[DFT-r2SCAN] Zn₂CuPd₆ [P4₂/mnm, No. 136]: modulus of rigidity = 54 GPa, Young's modulus = 148 GPa
[HSE06+D3] ZnC₄O₄N₆H₁₀Cl₂ [P2₁/c, No. 14]: total magnetic moment per atom = 0.00 μB per atom
[DFT-r2SCAN] Na6PdPb2 [R-3m]: mass per unit volume = 4.31 g/cm^3, cohesive energy = 2.00 eV atom⁻¹, N(EF) = 0.412 per eV per atom
[r²SCAN+U, at the ground state's structure] Al₂CaSe₄ [Cccm, No. 66]: estimated EC − E_5d(Ce³⁺) = 1.53 eV
[DFT-r2SCAN] PbTl₅ [Cmmm, No. 65], (110) surface: vacuum work function = 3.62 eV
[DFT-HSE06] RbMoO₆As [Fddd, No. 70]: average volume per atom = 16.4 Å^3/atom
[r²SCAN+rVV10] ZnLa₂O₄ [Cmce, No. 64], (131) surface: surface energy σ = 1.19 J m⁻²
[r²SCAN+U+rVV10] VTi₄O₈ [P1, No. 1]: incompressibility = 114 GPa
[G0W0 with spin-orbit coupling] Mg2Al2Se3S2 [P-3m1]: computed band gap = 2.95 eV
[DFT-r2SCAN] La5RuTe4 [C2/m]: average volume per atom = 33.3 Å^3/atom
[DFT-PBEsol] Sc16MnAl47 [I4/mmm], (110) surface: surface energy σ = 1.51 J m⁻²
[the study of doping limits (r²SCAN+rVV10, against HSE06's band edges)] 2-manganese tetraphosphide: n-type pinning energy below the CBM = -0.43 eV, p-type doping limit above the VBM = -0.90 eV
[DFT-r2SCAN] ZrTi2N [P63/mmc]: average volume per atom = 15.0 Å^3/atom
[DFT (LDA)] GaCo₄Y₄ [C2/m, No. 12], compare: mixture: V0 (LDA) = 17.63 Å^3/atom, LDA formation energy = -0.363 eV atom⁻¹, maximum local magnetic moment (LDA) = 0.00 μ_B
[r²SCAN+rVV10] Na2BaHgSb2 [Pmc21]: total magnetic moment per atom = 0.00 μB per atom
[r²SCAN+rVV10] PbSnTe2 [P4/mmm], (001) surface: electron affinity (semilocal DFT) = 3.73 eV, semi-local DFT ionization potential (IP) = 3.87 eV
[DFT-r2SCAN] WTaB [Cmcm, No. 63], (111) surface: surface energy σ = 3.36 J m⁻²
[r²SCAN+rVV10, against HSE06's band edges] Sn₂CdMgAs₄ [I4̄, No. 82], Cu substituting for Cd (Cu_Cd): acceptor ionization energy ΔEA from the valence band edge = 0.09 eV, deepest defect level measured from the nearest band edge = 0.09 eV
[r²SCAN+rVV10, against HSE06's band edges] Cd₂Hg₂MgTe₅ [I4̄m2, No. 119], interstitial O (Oᵢ): acceptor ionization energy ΔEA from the valence band edge = 0.81 eV, deepest defect level measured from the nearest band edge = 0.24 eV
[DFT-r2SCAN] yttrium hafnate [Imm2, No. 44], NM calculation: computed band gap = 3.90 eV
[DFT-r2SCAN] VHfP [Pnma, No. 62]: mass per unit volume = 9.71 g/cm^3, formation energy with respect to competing phases = -147 meV per atom, cohesive energy = 6.00 eV atom⁻¹, N(EF) = 0.41 per eV per atom
[DFT-r2SCAN] CoFe₂Ge [Pmmn, No. 59], (001) surface: vacuum work function = 4.76 eV
[the RPA on formation and cohesion (on r²SCAN's orbitals)] InTi₂N MAX phase: atomisation energy per atom within the random phase approximation (RPA) = 5.20 eV atom⁻¹
[DFT-r2SCAN] calcium polonide [Fm3̄m, No. 225], (100) surface: VBM depth below vacuum = 4.67 eV